Relaxed structures from a DFT study of Nb on Al's site in GaAl7N8 (Cm)

They can include metastable forms and reference structures, such as a clean host or a free molecule. Learned potentials proposed many of the starting structures, and made any amorphous part.

A periodic cell (Al27Ga4N32Nb, charge -4), relaxed in r2SCAN with forces of up to 0.39 eV/Å left:
64
Lattice="-5.0094 -6.2314 -5.3961 5.0094 -6.2314 5.3961 -5.0098 -6.2314 5.3975" pbc="T T T"
Al -5.035 -7.649 -2.783
N -4.439 -9.336 -1.943
Al -2.575 -9.308 -1.883
Al -2.503 -6.225 -1.772
Al -2.447 -3.13 -1.766
N -4.341 -6.359 -1.635
Ga -4.876 -9.283 -0.061
N -2.104 -9.21 -0.12
N -6.794 -9.266 -0.035
Al -5.004 -6.231 0.044
N -1.945 -6.2 0.045
Ga -0.005 -6.226 0.003
Al 0.009 -3.135 0.014
Al -0.136 -9.363 0.138
N -1.885 -3.142 0.057
Ga -0.185 -12.431 0.215
Al -7.123 -10.884 0.899
N -4.414 -10.918 0.873
Al -2.295 -10.89 0.863
Al -2.549 -7.756 0.922
N 0.659 -7.752 0.861
Al -2.532 -4.671 0.948
N 0.609 -4.653 0.91
N 0.689 -1.701 0.885
N -4.412 -7.722 1.007
Nb 0.067 -10.889 2.202
Al -0.066 -7.995 2.601
N -6.915 -13.993 2.675
Al -5.038 -14.039 2.741
N -1.951 -14.05 2.708
Al -4.856 -10.913 2.698
N -1.979 -7.764 2.724
N -1.954 -4.669 2.738
Al -0.05 -4.684 2.678
N -6.776 -10.918 2.769
N -2.182 -10.921 2.757
Al -5.019 -7.764 2.767
N 0.51 -6.274 3.471
Al 2.387 -6.279 3.511
N -4.404 -12.503 3.581
Al -2.507 -12.487 3.606
N -4.439 -9.325 3.627
Al -2.531 -9.346 3.589
N -4.478 -15.573 3.653
Al -2.553 -15.581 3.659
N 0.738 -9.255 3.717
N -4.449 -6.225 3.674
Al -2.532 -6.221 3.673
Al 0.163 -6.278 5.34
N 2.719 -6.344 5.29
N -1.896 -12.456 5.412
N -1.94 -9.361 5.39
Ga 0 -9.374 5.419
N -1.764 -6.274 5.387
N -3.856 -16.919 6.088
Al -2.484 -14.037 6.284
Al -2.514 -10.908 6.287
Al -2.474 -7.773 6.275
Al 2.439 -7.828 6.318
N 0.593 -10.947 6.402
N 0.571 -7.806 6.387
N -1.894 -14.039 8.078
N -1.939 -10.915 8.088
Al -0.034 -10.912 8.192

A periodic cell (Al27Ga4N32Nb, charge -4, atomic moments summing to 1.2 μB), relaxed in r2SCAN with forces of up to 0.50 eV/Å left:
64
Lattice="-5.0094 -6.2314 -5.3961 5.0094 -6.2314 5.3961 -5.0098 -6.2314 5.3975" pbc="T T T"
Al -5.053 -7.586 -2.796
N -4.427 -9.308 -1.936
Al -2.557 -9.304 -1.871
Al -2.449 -6.218 -1.781
Al -2.422 -3.135 -1.792
N -4.276 -6.338 -1.634
Ga -4.913 -9.29 -0.067
N -2.026 -9.249 -0.1
N -6.826 -9.291 -0.043
Al -4.984 -6.243 0.037
N -1.928 -6.212 0.046
Ga 0.002 -6.248 0.017
N -1.88 -3.147 0.045
Al 0.013 -3.11 0.019
Al -0.062 -9.425 0.112
Ga -0.122 -12.355 0.31
N -4.417 -10.912 0.844
Al -2.387 -10.931 0.831
Al -7.203 -10.895 0.909
Al -2.526 -7.774 0.911
N 0.631 -7.807 0.898
Al -2.519 -4.678 0.936
N 0.619 -4.651 0.9
N 0.712 -1.675 0.89
N -4.395 -7.738 0.996
Nb -0.182 -10.92 2.424
Al -5.024 -14.056 2.739
N -1.969 -14.085 2.695
N -6.894 -14.003 2.677
Al -4.787 -10.909 2.696
N -2.387 -10.893 2.734
Al -0.036 -7.895 2.665
N -1.953 -7.761 2.716
N -1.938 -4.676 2.724
Al -0.037 -4.651 2.67
N -6.737 -10.917 2.753
Al -5.022 -7.748 2.763
Al 2.404 -6.272 3.498
N 0.52 -6.237 3.467
N -4.461 -15.596 3.64
Al -2.548 -15.6 3.637
N -4.41 -12.533 3.598
Al -2.506 -12.507 3.572
N -4.458 -9.291 3.637
Al -2.559 -9.311 3.595
N 0.758 -9.225 3.692
N -4.44 -6.217 3.671
Al -2.529 -6.217 3.666
N 2.693 -6.351 5.27
Al 0.166 -6.271 5.34
N -1.891 -12.47 5.391
N -1.928 -9.364 5.378
Ga 0.017 -9.371 5.405
N -1.765 -6.271 5.383
N -3.938 -16.945 6.17
Al -2.496 -14.057 6.274
Al -2.503 -10.911 6.272
Al -2.454 -7.776 6.279
Al 2.446 -7.832 6.298
N 0.602 -10.951 6.385
N 0.572 -7.809 6.38
N -1.891 -14.03 8.054
N -1.932 -10.909 8.075
Al -0.027 -10.922 8.175

A periodic cell (Al27Ga4N32Nb, charge -3, atomic moments summing to 0.6 μB), relaxed in r2SCAN with forces of up to 0.32 eV/Å left:
64
Lattice="-5.0094 -6.2314 -5.3961 5.0094 -6.2314 5.3961 -5.0098 -6.2314 5.3975" pbc="T T T"
Al -5.037 -7.682 -2.768
N -4.422 -9.332 -1.92
Al -2.553 -9.315 -1.865
Al -2.505 -6.229 -1.775
Al -2.47 -3.124 -1.775
N -4.358 -6.345 -1.674
N -2.049 -9.238 -0.092
Al -0.102 -9.382 0.04
N -6.806 -9.269 -0.037
Ga -4.889 -9.288 -0.046
Al -5.013 -6.237 0.028
N -1.951 -6.21 0.037
Ga -0.012 -6.244 0.009
N -1.899 -3.147 0.042
Al 0 -3.144 0.009
Ga -0.181 -12.458 0.205
Al -7.146 -10.88 0.892
N -4.408 -10.918 0.89
Al -2.315 -10.91 0.88
Al -2.535 -7.762 0.922
N 0.61 -7.807 0.901
Al -2.531 -4.677 0.939
N 0.604 -4.666 0.914
N 0.672 -1.702 0.892
N -4.4 -7.724 0.996
Nb 0.073 -10.899 2.226
N -6.913 -13.996 2.684
Al -5.034 -14.03 2.726
N -1.944 -14.047 2.702
Al -4.883 -10.911 2.709
N -1.942 -7.779 2.722
Al -0.033 -7.849 2.682
N -1.946 -4.674 2.731
Al -0.044 -4.663 2.683
N -6.8 -10.915 2.761
N -2.146 -10.903 2.765
Al -5.024 -7.768 2.757
Al 2.421 -6.262 3.523
N 0.537 -6.229 3.507
N -4.462 -15.573 3.614
Al -2.54 -15.581 3.642
N -4.401 -12.501 3.587
Al -2.501 -12.479 3.605
N -4.441 -9.326 3.624
Al -2.539 -9.342 3.61
N 0.691 -9.236 3.681
N -4.443 -6.231 3.663
Al -2.531 -6.225 3.666
N 2.769 -6.344 5.3
N -1.911 -12.469 5.416
N -1.95 -9.36 5.403
Ga -0.011 -9.369 5.414
N -1.781 -6.272 5.391
Al 0.141 -6.264 5.364
N -3.887 -16.903 6.082
Al -2.503 -14.048 6.289
Al -2.515 -10.913 6.292
Al -2.483 -7.779 6.286
Al 2.443 -7.835 6.314
N 0.592 -10.95 6.375
N 0.576 -7.798 6.373
N -1.904 -14.037 8.078
N -1.927 -10.911 8.09
Al -0.023 -10.92 8.163

A periodic cell (Al27Ga4N32Nb, charge -3, atomic moments summing to 1.9 μB), relaxed in r2SCAN with forces of up to 0.31 eV/Å left:
64
Lattice="-5.0094 -6.2314 -5.3961 5.0094 -6.2314 5.3961 -5.0098 -6.2314 5.3975" pbc="T T T"
Al -5.029 -7.696 -2.747
N -4.399 -9.336 -1.904
Al -2.522 -9.336 -1.843
Al -2.479 -6.239 -1.776
Al -2.453 -3.111 -1.783
N -4.321 -6.362 -1.647
N -1.962 -9.315 -0.057
N -6.829 -9.286 -0.047
Ga -4.917 -9.307 -0.042
Al -4.995 -6.249 0.045
N -1.939 -6.23 0.04
Ga -0.004 -6.225 0.014
N -1.89 -3.149 0.04
Al 0.003 -3.11 0.016
Al -0.015 -9.343 0.053
Ga -0.131 -12.381 0.245
Al -2.405 -10.968 0.887
Al -7.265 -10.884 0.87
N -4.405 -10.926 0.878
Al -2.509 -7.801 0.922
N 0.638 -7.778 0.901
Al -2.522 -4.684 0.931
N 0.615 -4.639 0.909
N 0.673 -1.652 0.903
N -4.38 -7.752 0.988
Nb -0.045 -10.941 2.417
N -6.906 -14.012 2.693
Al -5.029 -14.028 2.719
N -1.94 -14.049 2.695
N -6.832 -10.916 2.731
Al -4.896 -10.905 2.697
Al -0.029 -7.863 2.673
N -1.941 -7.778 2.723
N -1.935 -4.67 2.722
Al -0.034 -4.658 2.678
N -2.235 -10.897 2.759
Al -5.018 -7.76 2.752
Al 2.418 -6.268 3.507
N 0.53 -6.226 3.492
N -4.448 -15.56 3.598
Al -2.538 -15.581 3.62
N -4.419 -12.497 3.587
Al -2.518 -12.489 3.597
N -4.46 -9.316 3.628
Al -2.557 -9.327 3.609
N -4.437 -6.228 3.647
N 0.729 -9.194 3.698
Al -2.53 -6.222 3.655
Al 0.123 -6.263 5.348
N 2.768 -6.343 5.275
N -1.897 -12.465 5.402
N -1.948 -9.351 5.397
Ga -0.002 -9.358 5.412
N -1.793 -6.265 5.388
N -3.998 -16.941 6.039
Al -2.487 -14.043 6.28
Al -2.504 -10.906 6.285
Al -2.477 -7.773 6.291
Al 2.451 -7.828 6.295
N 0.6 -10.949 6.369
N 0.578 -7.785 6.37
N -1.889 -14.032 8.058
N -1.918 -10.915 8.08
Al -0.013 -10.917 8.162

A periodic cell (Al27Ga4N32Nb, charge -3, atomic moments summing to 2.9 μB), relaxed in r2SCAN with forces of up to 0.28 eV/Å left:
64
Lattice="-5.0094 -6.2314 -5.3961 5.0094 -6.2314 5.3961 -5.0098 -6.2314 5.3975" pbc="T T T"
Al -5.025 -7.711 -2.707
N -4.4 -9.344 -1.893
Al -2.514 -9.324 -1.84
Al -2.414 -6.229 -1.796
Al -2.365 -3.12 -1.793
N -4.221 -6.409 -1.691
N -6.916 -9.321 -0.012
Ga -4.987 -9.305 -0.046
N -1.95 -9.318 -0.048
N -1.914 -6.218 0.036
Ga 0.013 -6.245 0.018
N -1.859 -3.128 0.046
Al 0.023 -3.097 0.027
Ga -0.035 -12.419 0.109
Al -0.017 -9.377 0.077
N -4.443 -10.937 0.811
Al -7.382 -10.908 0.912
Al -2.527 -10.903 0.859
Al -2.52 -7.778 0.902
N 0.632 -7.816 0.916
N -4.399 -7.74 0.934
Al -2.497 -4.67 0.925
N 0.621 -4.641 0.92
N 0.635 -1.591 0.925
Al -5 -14.052 2.694
N -1.938 -14.067 2.703
N -6.872 -14.027 2.681
N -6.765 -10.913 2.709
Al -4.781 -10.908 2.69
N -2.498 -10.892 2.695
Nb -0.286 -10.898 2.69
Al -0.019 -7.876 2.682
Al -4.996 -7.752 2.708
N -1.941 -7.746 2.706
N -1.906 -4.668 2.722
Al -0.009 -4.674 2.693
N 0.573 -6.238 3.54
N -4.438 -15.585 3.615
Al -2.54 -15.592 3.618
N -4.421 -12.539 3.598
Al -2.504 -12.488 3.605
N -4.463 -9.274 3.64
Al -2.536 -9.31 3.608
Al 2.47 -6.257 3.552
N -4.406 -6.22 3.59
Al -2.519 -6.213 3.623
N 0.84 -9.175 3.65
Al 0.002 -12.416 5.349
Ga -0.016 -9.426 5.314
N 2.992 -6.263 5.343
N -1.927 -12.481 5.429
N -1.991 -9.327 5.427
N -1.86 -6.258 5.387
Al 0.026 -6.271 5.353
N -4.175 -17.093 6.131
Al -2.496 -14.035 6.311
Al -2.502 -10.909 6.295
Al -2.495 -7.767 6.313
N 0.603 -7.781 6.318
Al 2.482 -7.809 6.296
N 0.632 -10.943 6.368
N -1.857 -14.004 8.075
N -1.91 -10.909 8.093
Al -0.006 -10.908 8.131

A periodic cell (Al27Ga4N32Nb, charge -1, atomic moments summing to 0.8 μB), relaxed in r2SCAN with forces of up to 0.30 eV/Å left:
64
Lattice="-5.0094 -6.2314 -5.3961 5.0094 -6.2314 5.3961 -5.0098 -6.2314 5.3975" pbc="T T T"
Al -5.049 -7.848 -2.676
N -4.401 -9.395 -1.845
Al -2.514 -9.348 -1.813
Al -2.557 -6.265 -1.827
N -4.415 -6.496 -1.608
Ga -5.018 -9.35 -0.005
N -6.961 -9.348 -0.007
N -1.941 -9.334 -0.013
N -1.959 -6.23 -0.008
Ga -0.018 -6.223 -0.002
N -1.895 -3.112 0.029
Al 0.002 -3.118 0.013
Al -7.517 -10.943 0.874
N -4.41 -10.934 0.927
Al -2.501 -10.9 0.925
Al -2.527 -7.785 0.899
N 0.586 -7.825 0.921
Al -2.527 -4.674 0.888
N 0.598 -4.643 0.928
N 0.577 -1.577 0.931
N -4.408 -7.795 0.966
N -6.902 -14.031 2.698
Al -5.016 -13.991 2.691
N -1.928 -14.037 2.705
Nb 0.426 -10.972 2.655
N -6.936 -10.865 2.718
Al -5.023 -10.896 2.71
N -1.925 -10.909 2.7
Al -5.016 -7.808 2.716
N -1.919 -7.789 2.692
Al -0.033 -7.747 2.706
N -1.93 -4.673 2.694
Al -0.032 -4.678 2.692
N -4.434 -15.55 3.546
N -4.399 -6.245 3.526
Al -2.539 -15.583 3.596
N -4.396 -12.453 3.569
Al -2.479 -12.45 3.592
Al -2.498 -9.363 3.588
N -4.421 -9.345 3.619
Al 2.519 -9.297 3.63
Al -2.51 -6.237 3.59
N 0.58 -6.197 3.583
Al 2.474 -6.224 3.581
N 0.666 -9.129 3.689
Al -5.056 -15.528 5.322
Ga 4.961 -6.248 5.347
N -1.945 -12.469 5.426
N -1.996 -9.331 5.416
Ga -0.051 -9.312 5.434
N -1.882 -6.248 5.372
Al 0.012 -6.227 5.388
N 3.018 -6.235 5.383
Al -0.049 -12.51 5.479
N -4.365 -17.071 6.003
Al -2.528 -14.04 6.31
Al -2.525 -10.903 6.308
N 0.585 -10.935 6.312
Al 2.488 -7.791 6.308
Al -2.539 -7.745 6.32
N 0.608 -7.731 6.334
N -1.897 -14 8.094
N -1.905 -10.906 8.098
Al -0.009 -10.901 8.096

A periodic cell (Al27Ga4N32Nb, charge -1, atomic moments summing to 2 μB), relaxed in r2SCAN with forces of up to 0.18 eV/Å left:
64
Lattice="-5.0094 -6.2314 -5.3961 5.0094 -6.2314 5.3961 -5.0098 -6.2314 5.3975" pbc="T T T"
Al -5.027 -7.738 -2.726
N -4.4 -9.346 -1.868
Al -2.515 -9.347 -1.816
Al -2.491 -6.274 -1.764
N -4.334 -6.419 -1.619
N -6.933 -9.313 -0.024
Ga -4.997 -9.319 -0.028
N -1.916 -9.347 -0.006
N -1.944 -6.237 0.036
Ga -0.008 -6.229 0.016
N -1.908 -3.126 0.023
Al -0.01 -3.133 0.01
Ga -0.048 -12.464 0.088
Al -5.015 -6.265 0.071
Al -7.449 -10.896 0.841
N -4.442 -10.932 0.902
Al -2.532 -10.916 0.906
Al -2.509 -7.801 0.927
N 0.603 -7.824 0.925
Al -2.518 -4.676 0.917
N 0.611 -4.649 0.925
N 0.64 -1.646 0.9
N -4.391 -7.783 0.979
Nb 0.079 -11.021 2.582
N -6.902 -14.027 2.696
Al -5.018 -14.005 2.685
N -1.929 -14.025 2.697
N -6.977 -10.915 2.7
Al -5.019 -10.905 2.697
N -2.089 -10.879 2.713
Al -5.028 -7.79 2.733
N -1.913 -7.792 2.717
Al -0.014 -7.76 2.716
N -1.923 -4.673 2.713
Al -0.02 -4.657 2.696
N -4.425 -15.549 3.545
Al -2.523 -15.569 3.585
N -4.425 -12.468 3.572
Al -2.514 -12.458 3.589
N -4.468 -9.35 3.614
Al -2.558 -9.337 3.608
Al 2.513 -9.32 3.617
N 0.664 -9.197 3.649
N -4.416 -6.248 3.578
Al -2.526 -6.235 3.61
N 0.578 -6.197 3.573
Al 2.476 -6.23 3.573
Al -5.018 -15.527 5.319
N -1.917 -12.464 5.403
N -1.963 -9.352 5.399
Ga -0.015 -9.337 5.414
N -1.883 -6.25 5.388
Al 0.011 -6.235 5.375
N 2.99 -6.243 5.366
N -4.269 -17.027 6.029
Al -2.51 -14.023 6.299
Al -2.507 -10.907 6.302
N 0.6 -10.939 6.337
Al -2.501 -7.79 6.3
Al 2.487 -7.792 6.3
N 0.603 -7.736 6.329
N -1.908 -14.012 8.086
N -1.906 -10.907 8.096
Al -0.006 -10.915 8.121

A periodic cell (Al27Ga4N32Nb, charge +1, atomic moments summing to 0.8 μB), relaxed in r2SCAN with forces of up to 0.22 eV/Å left:
64
Lattice="-5.0094 -6.2314 -5.3961 5.0094 -6.2314 5.3961 -5.0098 -6.2314 5.3975" pbc="T T T"
Al -5.026 -7.868 -2.707
N -4.378 -9.374 -1.837
Al -2.488 -9.359 -1.808
Al -2.461 -6.282 -1.775
Al -2.434 -3.067 -1.774
N -4.394 -6.377 -1.728
N -1.908 -9.351 0
N -6.954 -9.334 -0.012
Ga -5.007 -9.347 -0.007
N -1.95 -6.236 0.015
Ga -0.001 -6.222 0.007
N -1.891 -3.112 0.019
Al 0.011 -3.118 0.011
Al -5.021 -6.268 0.068
N 0.661 -10.853 0.783
Al -7.463 -10.906 0.854
N -4.418 -10.935 0.928
Al -2.523 -10.905 0.89
N -4.389 -7.782 0.94
Al -2.504 -7.801 0.91
N 0.608 -7.819 0.918
Al -2.501 -4.67 0.906
N 0.616 -4.64 0.924
N 0.611 -1.576 0.922
N -6.901 -14.03 2.695
Al -5.005 -14.015 2.692
N -1.904 -14.026 2.701
N -6.991 -10.911 2.707
Al -5.031 -10.907 2.704
N -1.947 -10.91 2.712
Nb 0.14 -10.922 2.738
Al -5.002 -7.789 2.703
N -1.904 -7.796 2.703
Al -0.016 -7.72 2.685
N -1.901 -4.67 2.698
Al -0.003 -4.672 2.698
N -4.379 -6.231 3.539
N -4.415 -15.57 3.568
Al -2.517 -15.582 3.587
N -4.41 -12.459 3.562
Al -2.52 -12.487 3.613
N -4.442 -9.351 3.603
Al -2.537 -9.333 3.607
N 0.672 -9.201 3.604
Al -2.489 -6.229 3.59
N 0.597 -6.206 3.594
Al 2.497 -6.22 3.584
Al -5.021 -15.54 5.347
N -1.908 -12.466 5.403
N -1.961 -9.345 5.395
Ga -0.021 -9.319 5.44
N -1.891 -6.241 5.39
Al 0.012 -6.23 5.39
N 3.05 -6.228 5.391
Al -2.506 -14.022 6.304
Al -2.505 -10.909 6.306
N 0.61 -10.935 6.295
Al -2.503 -7.781 6.301
Al 2.506 -7.787 6.303
N 0.618 -7.743 6.321
N -1.885 -14.001 8.092
N -1.888 -10.908 8.092
Al 0.006 -10.903 8.089
Ga -0.02 -12.485 10.744

A periodic cell (Al27Ga4N32Nb, charge -1, atomic moments summing to 2.1 μB), relaxed in r2SCAN with forces of up to 0.34 eV/Å left:
64
Lattice="-5.0094 -6.2314 -5.3961 5.0094 -6.2314 5.3961 -5.0098 -6.2314 5.3975" pbc="T T T"
Ga -5.031 -6.265 -5.337
Al -5.006 -7.781 -2.762
N -4.374 -9.384 -1.902
Al -2.487 -9.382 -1.851
Al -7.511 -9.385 -1.844
Al -2.446 -6.309 -1.797
Al -2.472 -3.136 -1.822
N -4.287 -6.472 -1.644
N -6.907 -9.35 -0.06
Ga -4.972 -9.358 -0.064
N -1.891 -9.382 -0.041
Al -4.982 -6.306 0.043
N -1.912 -6.273 0.006
N -1.884 -3.161 -0.014
Al -7.42 -10.929 0.817
N -4.42 -10.966 0.866
Al -2.517 -10.95 0.859
N 0.629 -7.85 0.887
N -4.367 -7.824 0.946
Al -2.484 -7.837 0.893
Al -2.494 -4.712 0.881
N 0.636 -4.686 0.887
N 0.664 -1.682 0.866
Al -4.989 -14.047 2.647
Nb 0.025 -11.113 2.552
N -6.873 -14.066 2.658
N -1.91 -14.076 2.663
N -6.929 -10.956 2.666
Al -4.988 -10.946 2.663
N -2.115 -10.909 2.679
Al -5.003 -7.824 2.701
N -1.887 -7.826 2.683
Al 0.014 -7.806 2.676
N -1.893 -4.712 2.674
Al 0.008 -4.696 2.659
N -4.401 -15.592 3.515
N -4.398 -12.509 3.535
N -4.389 -6.278 3.547
Al 2.5 -6.267 3.536
N 0.602 -6.238 3.538
Al -2.492 -12.508 3.552
N -4.447 -9.384 3.579
Al -2.543 -9.36 3.579
N 0.686 -9.25 3.601
Al -2.499 -6.27 3.574
Al -4.989 -15.56 5.294
Al 0.035 -6.27 5.339
N 3.015 -6.278 5.328
Ga -4.987 -12.497 5.375
N -1.884 -12.501 5.367
Al -4.994 -9.4 5.372
N -1.932 -9.387 5.362
Ga 0.016 -9.375 5.373
N -1.861 -6.284 5.355
N -4.238 -17.054 6.014
Al -2.485 -14.06 6.263
N 0.625 -10.977 6.302
Al -2.483 -10.942 6.262
Al -2.476 -7.827 6.264
N 0.627 -7.776 6.287
Al 2.511 -7.826 6.264
N -1.883 -14.05 8.051
Al 0.017 -10.951 8.085
N -1.882 -10.943 8.057

A periodic cell (Al27Ga4N32Nb, charge -1, atomic moments summing to 2 μB), relaxed in r2SCAN with forces of up to 0.19 eV/Å left:
64
Lattice="-5.0094 -6.2314 -5.3961 5.0094 -6.2314 5.3961 -5.0098 -6.2314 5.3975" pbc="T T T"
Al -4.997 -7.831 -2.676
N -4.365 -9.397 -1.865
Al -2.478 -9.362 -1.823
Al -2.506 -6.277 -1.779
Al -2.441 -3.087 -1.761
N -4.356 -6.416 -1.682
Al 0 -9.352 0.029
N -6.913 -9.334 -0.019
Ga -4.973 -9.349 -0.032
N -1.918 -9.35 -0.028
Al -4.99 -6.266 0.03
N -1.93 -6.235 0.016
N -1.859 -3.128 0.039
Al -7.418 -10.931 0.822
N -4.412 -10.952 0.896
Al -2.498 -10.901 0.909
N -4.374 -7.796 0.939
Al -2.489 -7.809 0.905
N 0.653 -7.794 0.893
Al -2.492 -4.681 0.914
N 0.639 -4.646 0.925
N 0.63 -1.595 0.928
Nb 0.149 -10.821 2.558
N -6.887 -14.031 2.69
Al -4.997 -14.018 2.71
N -1.886 -14.038 2.709
N -6.959 -10.918 2.689
Al -4.995 -10.917 2.691
N -2.04 -10.929 2.71
Al 0.008 -7.856 2.672
Al -4.989 -7.818 2.688
N -1.897 -7.806 2.698
N -1.893 -4.679 2.709
Al 0.008 -4.701 2.692
N -4.363 -6.272 3.507
N -4.417 -15.561 3.587
Al -2.518 -15.585 3.597
N -4.402 -12.469 3.568
Al -2.493 -12.477 3.604
N -4.43 -9.357 3.612
Al -2.506 -9.367 3.585
Al -2.472 -6.254 3.586
N 0.602 -6.244 3.561
Al 2.496 -6.247 3.573
N 0.735 -9.164 3.747
Ga -5.01 -6.291 5.319
Ga -4.995 -12.456 5.4
N -1.886 -12.471 5.405
Al -4.979 -9.359 5.416
N -1.951 -9.358 5.4
N -1.844 -6.279 5.372
Al 0.047 -6.266 5.366
N 3.056 -6.244 5.382
Ga 0.004 -9.338 5.46
N -4.239 -17.167 5.978
Al -2.478 -14.028 6.298
N 0.627 -10.954 6.335
Al -2.481 -10.922 6.303
Al -2.484 -7.792 6.301
Al 2.523 -7.8 6.315
N 0.643 -7.742 6.357
N -1.864 -14.022 8.088
N -1.874 -10.925 8.095
Al 0.024 -10.913 8.116

A periodic cell (Al55Ga8N64Nb, charge +2), relaxed in r2SCAN with forces of up to 0.11 eV/Å left:
128
Lattice="-10.0192 -6.2314 0.0014 10.0192 -6.2314 -0.0014 -0.0004 -6.2314 10.7936" pbc="T T T"
N -1.897 -9.345 0.001
N 3.104 -6.231 0.002
N -1.903 -3.116 0.005
Al -2.532 -10.9 0.843
N 0.642 -10.874 0.855
Al 2.592 -10.91 0.868
Al -7.505 -7.794 0.902
N -4.396 -7.762 0.925
Al -2.509 -7.786 0.901
N 0.611 -7.824 0.926
Al 2.511 -7.78 0.901
N 5.622 -7.753 0.922
Al 7.507 -7.8 0.901
N -4.415 -4.706 0.924
Al -2.512 -4.67 0.905
Al 2.505 -4.678 0.904
N 5.623 -4.705 0.923
N 0.61 -4.643 0.928
N 0.614 -1.59 0.926
N -1.89 -10.9 2.698
Nb 0.068 -10.899 2.697
N 3.064 -10.911 2.701
N -6.906 -7.798 2.697
Al -5.007 -7.796 2.697
N -1.901 -7.79 2.702
N 3.111 -7.776 2.697
Al 5.012 -7.78 2.695
N 8.119 -7.796 2.701
Al -0.015 -7.72 2.682
Al -5.006 -4.675 2.702
N -1.905 -4.67 2.698
Al -0.005 -4.673 2.702
N 3.111 -4.679 2.698
Al 5.001 -4.676 2.698
Al -0.014 -1.632 2.685
Al -2.519 -12.513 3.628
N 0.619 -12.52 3.629
Al 2.577 -12.497 3.614
Al -7.495 -9.359 3.602
N -4.416 -9.353 3.599
Al 7.493 -9.36 3.596
Al -2.542 -9.297 3.622
N 0.651 -9.289 3.594
Al 2.602 -9.318 3.617
N 5.583 -9.345 3.596
N -4.404 -6.234 3.561
Al -2.504 -6.219 3.602
N 0.593 -6.222 3.603
Al 2.498 -6.222 3.597
N 5.635 -6.226 3.56
N 0.627 -3.129 3.567
N -1.897 -12.463 5.399
N 3.058 -12.466 5.407
N -6.915 -9.349 5.4
Al -5.014 -9.349 5.406
N -1.954 -9.349 5.396
N 3.114 -9.347 5.41
Al 5.025 -9.346 5.41
N 8.055 -9.347 5.391
Ga -5.002 -6.234 5.412
N -1.909 -6.234 5.396
Al -0.004 -6.223 5.401
N 3.051 -6.232 5.394
Ga 4.999 -6.229 5.404
Ga -0.011 -3.126 5.402
Al -0.007 -12.484 5.469
Ga -0.021 -9.331 5.482
Al -2.504 -14.026 6.313
N 0.621 -14.004 6.325
Al 2.516 -14.032 6.312
Al -7.511 -10.903 6.306
N -4.394 -10.873 6.318
Al -2.51 -10.91 6.313
N 0.619 -10.939 6.319
Al 2.52 -10.903 6.313
N 5.625 -10.873 6.324
Al 7.517 -10.909 6.304
N -4.393 -7.827 6.321
Al -2.506 -7.779 6.313
Al 2.519 -7.788 6.31
N 5.627 -7.817 6.319
N 0.622 -7.745 6.323
N 0.615 -4.707 6.319
Al -5.003 -14.023 8.101
N -1.893 -14.016 8.099
Al 0.004 -14.021 8.099
N 3.118 -14.024 8.099
N -6.904 -10.902 8.098
Al -5.004 -10.904 8.099
N -1.891 -10.909 8.096
Al 0.006 -10.908 8.112
N 3.113 -10.902 8.1
Al 5.012 -10.904 8.102
N 8.122 -10.91 8.097
Al -5.004 -7.791 8.101
N -1.892 -7.787 8.1
Al 0.004 -7.787 8.099
N 3.117 -7.796 8.098
Al -0.001 -4.674 8.09
N 0.637 -6.229 8.946
Al -2.491 -15.577 8.982
N 0.601 -15.58 8.982
Al 2.507 -15.577 8.979
Al -7.482 -12.466 8.985
N -4.413 -12.463 8.991
Al -2.512 -12.462 8.988
N 0.627 -12.467 8.956
Al 2.525 -12.464 8.992
N 5.604 -12.462 8.997
Al 7.501 -12.464 8.977
N -4.379 -9.348 8.954
Al -2.485 -9.349 8.993
N 0.593 -9.344 8.993
Al 2.499 -9.348 8.988
N 5.638 -9.348 8.958
Al -0.007 -15.527 10.741
Ga -0.02 -6.295 10.734
N 3.057 -15.57 10.785
N -6.904 -12.474 10.791
Al -4.992 -12.471 10.786
N -1.961 -12.461 10.793
Ga -0.008 -12.452 10.784
Al 5.005 -12.463 10.79
N 8.066 -12.465 10.79
Al 0.003 -9.36 10.788
Ga -5.001 -9.339 10.782
N 3.05 -9.35 10.79
Ga 4.999 -9.345 10.785
